{"formula": "perovskite SrTiO3 with 4 Ca for Sr in 8 formula units", "case": "one quasi-random cell, stress-free, space group Pmm2", "xc": "LDA", "remark": "not checked against measurements", "calculated band gap [eV]": 2.09}
{"formula": "amorphous Al2O3 with 7.2 OH per nm²", "case": "reaction O-H* + GaCl3 → O-GaCl2* + HCl at a full inhibitor layer of (dimethylamino)trimethylsilane (bound by SiMe3(NMe2) + H* → SiC3H9* + C2H7N; 2.7 per nm²), less one molecule per cell,, 1.11 nm² cell, gas at 10 Pa", "xc": "transition-state theory on rev-vdW-DF2//r2SCAN+rVV10", "remark": "not checked against measurements; from a constrained structure, not a true saddle; one patch of a glass that a learned potential made; the slab has a lower form; the true top may be higher; with estimated vibrations", "log10 of net reaction events per site per second at 150 °C, disregarding competing reactions": -1.6, "log10 of net reaction events per site per second at 250 °C, disregarding competing reactions": 1.2, "log10 of net reaction events per site per second at 350 °C, disregarding competing reactions": 2.9}